Calculated properties

Nd2CoPtO6 (P21/c) was studied in HSE06 (remark: 4f levels left out), where its theoretical VBM–CBM gap equals 3.30 eV.
BaCuNiF7 (C2) was studied in r2SCAN+U, where its theoretical VBM–CBM gap equals 0.87 eV.
Within HSE06, BaMn2(PO4)2 (I4_1/acd) is found to have a theoretical VBM–CBM gap of 5.42 eV.
Within HSE06, HfTi3O8 (P-1) is found to have a theoretical VBM–CBM gap of 4.06 eV.
Within HSE06, Tl4Mg3Cl10 (I4/mmm) is found to have a theoretical VBM–CBM gap of 5.09 eV.
Within HSE06, CsRbSeO3 (P-3m1) is found to have a theoretical VBM–CBM gap of 5.56 eV.
HfTa3N6 (P21/m) was studied in HSE06, where its theoretical VBM–CBM gap equals 0.00 eV.
Within HSE06, SrAcNpN4 (I4mm) is found to have a theoretical VBM–CBM gap of 1.59 eV.
CmCoH6 (R-3m) was studied in HSE06, where its theoretical VBM–CBM gap equals 1.78 eV.
C8H17N5O2 (P-1) was studied in HSE06, where its theoretical VBM–CBM gap equals 5.23 eV.
Within r²SCAN, FeCo2Rh9 (P4/mmm) is found to have a theoretical VBM–CBM gap of 0.00 eV.
C8H34Al2N6O16P4 (P-1) was studied in HSE06, where its theoretical VBM–CBM gap equals 7.16 eV.
Within HSE06, Ag8Se2S (Cm) is found to have a theoretical VBM–CBM gap of 0.48 eV.
Within r²SCAN, SrRh3Al2 (P6/mmm) is found to have a theoretical VBM–CBM gap of 0.00 eV.
Within r²SCAN, Sr5Zn4Ga (P4/mmm) is found to have a theoretical VBM–CBM gap of 0.00 eV.
Within r²SCAN, BaPb3Br4F4 (P4mm) is found to have a theoretical VBM–CBM gap of 3.35 eV.